DFT results

Compound  Symmetry  Case  Method  Remark  Result
CH3F/δ-Ni2Si(100) (Ni-terminated, axes b < a < c)  -  -  detailed balance with unit sticking on r2SCAN+rVV10//rev-vdW-DF2  the same calculation in rev-vdW-DF2 missed its lab check on binding energies  log10 of the desorption rate constant in s⁻¹ (200 °C) 10.0; log10 of the desorption rate constant in s⁻¹ (300 °C) 10.7; log10 of the desorption rate constant in s⁻¹ (400 °C) 11.2
4H-SiC  P63mc, No. 186  cobalt in an interstitial position, total spin moment of 2 μB in the +1 charge state and 1 μB in the 0 charge state, with a metastable structure in the +1 charge state  DD-r2SCAN  one charge is never the lowest (negative U)  mass-weighted displacement ΔQ between the charge states (+1/0) 1.86 amu^½ Å; largest displacement of an atom between the charge states (+1/0) 0.20 Å
cyclo[C(CHCH)CHCHCHCH](ads) on Co(0001)  -  -  rev-vdW-DF2  -  shortest bond from adsorbate C to surface Co 1.93 Å; longest C-C bond length within the adsorbate 1.47 Å
a-InGaZnO4 containing one excess H2O as molecular water or two hydroxyls  -  at a site beside a void where it rests at charge 0 as two hydroxyls, with O bonded to Zn at 1.92 Å, In at 2.11 Å, Zn at 2.24 Å, and O bonded to Ga at 1.96 Å, Zn at 2.17 Å, Ga at 2.20 Å, Fermi level at the conduction band minimum, against water vapour  HSE06 (relaxed in HSE06)  a learned potential made the glass; not checked against measurements, and a related check on crystals missed; without dispersion; one site in one model  formation energy (charge 0) -0.84 eV
diamond cubic Si  Fd-3m  Sb on Si's site next to interstitial Si, charge 0, spin 1/2, about Cs symmetry, nucleus: Si with 4 Si at 2.35 to 2.41 Å, 3.21 Å from the atom with the most spin, mean of 2 alike  PBEsol on HSE06 geometries  -  net spin on the atom (in its Voronoi cell) 0.027 electrons
adsorbed Al2 cluster on the basal plane of monolayer 1T-PtSe2  -  -  r2SCAN+rVV10  this method missed its lab check; reactions weren't searched for, so a lower one may exist  energy of a form that breaks surface bonds, relative to the lowest intact form -0.53 eV
ZnO  -  titanium in an interstitial position  r2SCAN  this charge state isn't settled  distance from the Ti atom to its nearest neighbour, O (charge +4) 1.82 Å; distance from the Ti atom to its nearest neighbour, O (charge +3) 1.86 Å
aqueous cleavage of the Si-C bond of SiF-CH2 at a corner of the cage Si4(CH2)6, whose other corners bear H (a cluster model of SiC) by HF2⁻  -  3 added explicit waters, c(etchant) = 1 mol/L, along the associative path  PBE0-D3(BJ)/SMD//B3LYP-D4  this method missed its lab check  Gibbs energy barrier at 25 °C (largest rise from the reactants or any minimum reached first) 166.8 kJ/mol; log10 of the Eyring rate per bond in s⁻¹ (25 °C, 1 mol/L of etchant) -16.4
bare TiSi2 (C54) (001)  -  reaction Ru(cymene)(chd) → Ru(chd)* + cymene* (Ru(cymene)(chd) = (1,3-cyclohexadiene)(p-cymene)ruthenium), cell footprint 1.57 nm²  RPBE//r2SCAN+rVV10  not checked against measurements; other bonds change too; the slab has a lower form  reaction energy (from the separated reactants to the adsorbed products, with the surface annealed) -1.13 eV
gas-phase reaction Ni(dmap)2 + HF → NiF(dmap) + Hdmap  -  dmap: 1-dimethylamino-2-propoxo  CCSD(T)//PBE0-D3(BJ)  not checked against measurements; a ground state's spin is unsure  reaction enthalpy at 298 K 95.2 kJ/mol
Pt(111) with 8.4×10¹⁴ F/cm² on its terrace  -  etch step *PtF3 + *F → PtF4(g) (the Pt is an adatom, and takes F from the terrace), simulation cell with a 1.07 nm² cross-section parallel to the surface  RPBE//r2SCAN+rVV10  not checked against measurements; a higher saddle may lie on the way; its electronic state is in doubt  activation barrier 0.50 eV
Al  -  migration of the W_Al–V_Al pair, path: the lowest for long-range travel  RPBE  the same calculation in PBEsol missed its lab check  migration volume (positive if pressure raises the barrier) 3.9 Å³; slope of the migration barrier with tensile biaxial strain in the (111) plane (minimum over orientations) -53 meV/%; slope of the migration barrier with tensile biaxial strain in the (111) plane (maximum over orientations) 13 meV/%; slope of the migration barrier with tensile strain under uniaxial stress along [100] (minimum over orientations) -81 meV/%; slope of the migration barrier with tensile strain under uniaxial stress along [100] (maximum over orientations) 32 meV/%
aminated m-HfO2(001) with 3.8 bridging NH2 and 3.8 bridging OH per nm²  -  etch step *Hf + *NH2 + HF(g) + NH3(g) → *Hf-F + NH3(g) + NH3(g) (HF turning NH2 into NH3, with NH3 as the proton's relay), simulation cell with a 1.06 nm² cross-section parallel to the surface  HSE06-D3(BJ)//r2SCAN+rVV10  not checked against measurements; a better way to the gas may need less; a lower path may exist; the surface is metastable, as it has a lower form  overall barrier (largest rise from any state to a later one, desorption included) 1.63 eV
step in which adsorbed IrHCl2 and adsorbed H react to give adsorbed IrCl2 and adsorbed H2 on Ir(111)  -  -  harmonic transition-state theory on rev-vdW-DF2  this method missed its lab check on barriers; only an estimate, as no saddle converged  log10 of the forward rate constant in s⁻¹ (200 °C, per site at unit coverages) 0.8; log10 of the forward rate constant in s⁻¹ (300 °C, per site at unit coverages) 3.4; log10 of the forward rate constant in s⁻¹ (400 °C, per site at unit coverages) 5.3
slab model of the tetragonal Hf0.5Zr0.5O2 (100) surface (P42/nmc, free-standing, 6 cation layers)  -  Miller indices referred to a 3.6 × 3.6 × 5.2 Å cell, alternating Hf and Zr planes, clean surface  r2SCAN+rVV10  not checked against measurements; the film left that phase as it relaxed, and what it became depends on the search  mean bond length of O bound to 3 cations (at the surface) 2.14 Å; mean Bader charge of O bound to 3 cations (at the surface) -1.31 e
an O vacancy in amorphous In-Ga-Zn oxide (In:Ga:Zn = 10:1:1)  -  mean over samples  HSE06  a learned potential made the glass; not checked against measurements; the RPA puts such levels lower in energy; some of its traps are shallow in r2SCAN, and may ionise in a larger cell  transition level below conduction band (+2/0, between each charge's most stable site) -0.57 eV